DFT results

r2SCAN+U+rVV10 run on WBrCl3 in P-1 finished: electron DOS effective mass = 6.9 m0, effective density of states in the conduction band at 300 K = 4.6e+20 cm^-3, energy of the next same-spin conduction band above the lowest conduction band = 0.09 eV, hole effective mass = 7.9 m0, hole density-of-states effective mass = 9.0 m0, NV (300 K) = 6.8e+20 cm^-3
r2SCAN+rVV10 run on PuLa2Na3Te6 in C2/m finished: electron DOS effective mass = 15 m0, effective density of states in the conduction band at 300 K = 1.5e+21 cm^-3, energy of the next same-spin conduction band above the lowest conduction band = 0.00 eV, hole effective mass = 49 m0, hole density-of-states effective mass = 12 m0, NV (300 K) = 1e+21 cm^-3
r²SCAN run on Cu2CeLaO2Te2 in P4mm finished: electron DOS effective mass = 11 m0, effective density of states in the conduction band at 300 K = 9.6e+20 cm^-3, energy of the next same-spin conduction band above the lowest conduction band = 0.00 eV, hole effective mass = 13 m0, hole density-of-states effective mass = 9.0 m0, NV (300 K) = 6.8e+20 cm^-3
r²SCAN run on K4CaC3N6 in Im-3m finished: electron DOS effective mass = 5.9 m0, effective density of states in the conduction band at 300 K = 3.6e+20 cm^-3, E_CB2 − E_CB1 = 0.00 eV, hole effective mass = 1.7 m0, hole density-of-states effective mass = 3.3 m0, NV (300 K) = 1.5e+20 cm^-3
r2SCAN+rVV10 run on YPbTlBr6 in P-31c finished: electron DOS effective mass = 5.2 m0, effective density of states in the conduction band at 300 K = 3e+20 cm^-3, E_CB2 − E_CB1 = 0.00 eV, hole effective mass = 1.1 m0, hole density-of-states effective mass = 1.0 m0, NV (300 K) = 2.7e+19 cm^-3
r2SCAN+rVV10 run on PuCdRbBr6 in P-31c finished: electron DOS effective mass = 11 m0, effective density of states in the conduction band at 300 K = 9.6e+20 cm^-3, energy of the next same-spin conduction band above the lowest conduction band = 0.00 eV, E_CBM(opposite spin) − E_CBM = 1.34 eV, hole density-of-states effective mass = 22 m0, NV (300 K) = 2.6e+21 cm^-3
r2SCAN+U run on NiTa2O6 in P321 finished: electron DOS effective mass = 5.1 m0, effective density of states in the conduction band at 300 K = 2.9e+20 cm^-3, energy of the next same-spin conduction band above the lowest conduction band = 0.08 eV, E_CBM(opposite spin) − E_CBM = 0.01 eV, hole effective mass = 2.0 m0, hole density-of-states effective mass = 1.8 m0
r²SCAN run on Rb2KAlH6 in Fm-3m finished: electron DOS effective mass = 0.40 m0, effective density of states in the conduction band at 300 K = 6.4e+18 cm^-3, E_CB2 − E_CB1 = 2.19 eV, hole effective mass = 8.7 m0, hole density-of-states effective mass = 21 m0, NV (300 K) = 2.4e+21 cm^-3